Computed values

Within r2SCAN+D4, silicon diiodide (SiI2) (R-3m) is found to have a ρ_calc of 4.47 g/cm³ and an E_hull (compound itself excluded from the hull) of 332 meV atom⁻¹. Within r2SCAN+U fit to orders, Monte Carlo, Na2VMoO6 (P1) (transition: Néel) is found to have a Néel temperature from energy mapping of 81 K. Cu3Ta7O19 (P-1) was studied in r2SCAN+U, where its magnetic moment per atom equals 0.00 Bohr magnetons per atom. GdTaO3 (Amm2) was studied in r²SCAN, where its bulk modulus B equals 177 GPa. Cs3Sc(BO3)2 (P2_1) was studied in r²SCAN, where its cell volume per atom equals 20.1 Å3/atom. Within r²SCAN, the (11-20) surface of SrCo2Al9 (P6/mmm) (no spin) is found to have a work function Φ of 4.06 eV. GaGeO2N (C2/m) (temperature: 300, bands: hse06, carriers: electrons, doping: 19) was studied in AMSET (r2SCAN's bands fitted to HSE06's, with spin-orbit coupling), where its AMSET-predicted Seebeck coefficient α at 300 K for 10¹⁹ cm⁻³ electron doping equals -117 uV/K, its maximum n-type power factor at 300 K (AMSET) equals 4.5 μW/(cm K²), its peak n-type thermoelectric power factor S²σ at 300 K along the most favorable axis, from AMSET equals 4.7 μW/(cm K²), its thermoelectric power factor (PF) anisotropy ratio, best/worst axis, with electron doping optimised for the best axis (AMSET, T = 300 K) equals 1.2 and its maximum figure of merit zT under electron doping at 300 K using an assumed lattice thermal conductivity equals 0.13. CuSi2P3 (P3_1) was studied in r2SCAN+rVV10, where its effective electron mass m_n* in the direction of lowest mass equals 0.26 m₀, its m*_e along the heaviest axis equals 0.51 m₀, its energy separation to the next conduction band at the CBM equals 0.67 eV, its smallest splitting between the lowest and next conduction bands near the conduction band minimum equals 0.01 eV, its magnitude of the exchange splitting of the conduction band edge equals 0.00 eV and its lowest hole effective mass in any crystal direction equals 0.18 m₀. Within r²SCAN, KHg2F6 (R32) is found to have an E_f of -1.77 eV/atom. Within r²SCAN, AgCd2AlS4 (I-42m) is found to have an energy separation to the next conduction band at the CBM of 1.72 eV, a minimum VB1–VB2 splitting over states near the VBM of 0.20 eV, a lowest hole effective mass in any crystal direction of 1.69 m₀, a highest hole effective mass in any crystal direction of 4.93 m₀, an energy separation between the VBM and the opposite-spin valence band edge of 0.00 eV and a splitting between the top two valence bands at the VBM of 0.90 eV. Within HSE06, Be3GeP2Te2 (P-4m2) is found to have a calculated minimum direct band gap of 1.47 eV and a calculated electronic band gap E_g with SOC included of 1.23 eV. Ba3TiRuO6 (R-3c) was studied in PBEsol, where its E_f equals -2.54 eV/atom.